DFT results

CsNdZnTe3 (space group Cmcm) by HSE06 (remark: 4f levels left out) -> calculated energy band gap 2.02 eV
CuNbO3 (space group C2/m) by r2SCAN -> mass per unit volume 4.71 g/cc, E_compound − E_competing phases 47 meV per atom, cohesive energy 5.90 eV per atom
Y2Mg4Ga2Si (space group Pm, #6) by r2SCAN -> ΔEf -0.46 eV per atom
ZnPo (space group F-43m, #216) by r2SCAN -> mass per unit volume 7.20 g/cc, E_compound − E_competing phases -304 meV per atom, cohesive energy 2.14 eV per atom; vs observed: density 7.2 g/cm³ (sphalerite)